Simulation summary

With DFT (PBEsol), we obtain for Cu<sub>4</sub>SnN<sub>4</sub> (space group P-43m, cubic) a formation energy of 0.66 eV per atom. Calculations on PtTe (space group R-3m) with PET-MAD-S 1.6 (machine-learned potential) yield a formation energy of -0.39 eV per atom. Calculations on CsKAgSbCl<sub>6</sub> (space group F-43m, cubic) with DFT (r2SCAN) (remark: doubtful: it includes the strain energy of another functional's geometry) yield a formation energy of -1.46 eV per atom. With SevenNet-0 (machine-learned potential), we obtain for monoclinic InGaAl₂SiO₈ (space group #8) a formation energy of -2.36 eV per atom. With WC, we obtain for V<sub>3</sub>MoO<sub>8</sub> (space group Immm, orthorhombic) (remark: doubtful: it includes the strain energy of another functional's geometry) a formation energy of -2.27 eV per atom. Calculations on Mg<sub>4</sub>AsCl<sub>5</sub> (space group P-62m, hexagonal) with PET-OMAD-S+D3(BJ) (machine-learned potential) yield a formation energy of -1.50 eV per atom. With DFT (PBE), we obtain for RbSb<sub>2</sub>S<sub>4</sub> (space group P-1, triclinic) a formation energy of -0.52 eV per atom. Calculations on SnSi<sub>5</sub>GeC<sub>5</sub> (space group Pm, monoclinic) with PET-MAD-S 1.6 (machine-learned potential) yield a formation energy of 0.19 eV per atom. Calculations on Re<sub>2</sub>MoO<sub>9</sub> (space group P-3m1, trigonal) with optB88-vdW yield a formation energy of -2.00 eV per atom. Calculations on Hf<sub>2</sub>WTiC<sub>4</sub> (space group C2/m, monoclinic) with DFT (r2SCAN) (remark: doubtful: it includes the strain energy of another functional's geometry) yield a formation energy of -0.84 eV per atom. Calculations on rock salt ZrN (space group Fm-3m, cubic) with DFT (PBEsol) yield a formation energy of -1.97 eV per atom. Measurements on it find a formation enthalpy of -368.4 kJ/mol (B1). With DFT (PBE), we obtain for Sc<sub>2</sub>InN<sub>3</sub> (space group Immm, orthorhombic) a formation energy of -1.14 eV per atom. With PET-OMat-S (machine-learned potential), we obtain for Zr<sub>3</sub>Ti<sub>5</sub>N<sub>4</sub> (space group Amm2, orthorhombic) a formation energy of -1.30 eV per atom. Calculations on LaSO (space group Cmce, orthorhombic) with SCAN (remark: doubtful: it includes the strain energy of another functional's geometry) yield a formation energy of -2.99 eV per atom. With DFT (r2SCAN), we obtain for LuNi<sub>4</sub>P<sub>2</sub> (space group P4<sub>2</sub>/mnm, tetragonal) (remark: doubtful: it includes the strain energy of another functional's geometry) a formation energy of -0.86 eV per atom. With revPBE+SOC, we obtain for TaMoW<sub>2</sub>CN<sub>3</sub> (space group P3m1, trigonal) (remark: doubtful: it includes the strain energy of another functional's geometry) a formation energy of -0.28 eV per atom.